DFT results

Q: What does HISS give for F_i point defect near the interface of a-Al2O3 on a-InGaZn4O7 (5.3 Å deep in the amorphous Al2O3 measured from interface #1, number of Al bonds 2 for charge +1 e and 1 for charge -1 e) (remark: one site in one model; includes a wider rearrangement of the stack; involves a charge at which the stack's own anions bond to each other; its depth differs with its charge; the same calculation in HSE06 missed its lab check)?
A: The Et − Ev (+1/-1), a-InGaZn4O7 is 1.44 eV.

Task: estimate the HSE06 result for Si_Hf near the a-HfO2/a-InGaZn4O7 interface (2.5 Å deep in the a-HfO2 layer measured from interface 1, bonded to 7 O) (remark: one site in one model; a metastable level; includes a wider rearrangement of the stack; involves a charge at which the stack's own anions bond to each other; not converged with the cell's size; this method missed its lab check).
Answer: Et − Ev (+2/+1), a-InGaZn4O7 1.88 eV, trap level (+2/+1) below EC of a-InGaZn4O7 0.59 eV, Et − Ev (+2/+1), a-HfO2 1.66 eV and trap level (+2/+1) below EC of a-HfO2 3.90 eV